Task: estimate the r2SCAN+rVV10 result for a freestanding sheet of Ni₂TeSe₃ [R3̄m, rhombohedral] (2-layer-thick film).
Answer: workfunction 4.98 eV

Task: estimate the DFT (PBEsol) result for Ni₅Pt₄ [I4/mmm, tetragonal].
Answer: theoretical band gap 0.00 eV

Q: What does r2SCAN0 give for SrCaCo₄Ga₄ [F222, orthorhombic] (remark: doubtful)?
A: The theoretical band gap is 0.98 eV.

Q: What does HSE12 give for the (100) surface of LiBaGaP2 [C2/m] (10.8 Å film)?
A: The theoretical minimum direct band gap is 1.468 eV.

Task: estimate the DFT (r2SCAN) result for a neutral Hg monovacancy (VHg) (site 2 of 2) in MgCd₂Hg₂S₅ [Imm2, orthorhombic] (30-atom supercell, referenced to the pure elements).
Answer: E_form 3.14 eV

Task: estimate the HISS result for a Pb₃CdSeTe₃(010) slab [Amm2, orthorhombic] (thickness t = 22.0 Å) (remark: doubtful: it includes the strain energy of another functional's geometry).
Answer: γ_surf 0.37 J/m²

Q: What does DFT (r2SCAN) give for a CrB-type TaB(100) slab (thickness t = 4.9 Å)?
A: The workfunction is 4.18 eV.
Measurements on TaB (Cmcm) find a work function of 2.89 eV.

Q: What does optB88-vdW give for a ZrB₁₂(001) slab [Fm3̄m, cubic] (thickness t = 11.0 Å)?
A: The average DOS within approximately ±0.2 eV of the Fermi level is 0.164 states/eV per atom.

Task: estimate the DFT (r2SCAN) result for a sheet of NiSe [P-3m1] (2 layers).
Answer: average DOS within approximately ±0.2 eV of the Fermi level 0.817 states/eV per atom

Q: What does DFT (PBEsol) give for a substitutional Cr impurity at the Ta site (CrTa) in anti-CdI2-type Ta₂C (1/18 substitution)?
A: The substitutional energy is 1.44 eV.

Task: estimate the HISS+SOC result for SrCuBiSe3 [P21/m].
Answer: theoretical band gap 1.13 eV

Q: What does hybrid DFT (HSE06) give for an Y₂GeSb(001) slab [Cmcm, orthorhombic] (thickness t = 6.1 Å)?
A: The average DOS within approximately ±0.2 eV of the Fermi level is 0.437 states/eV per atom.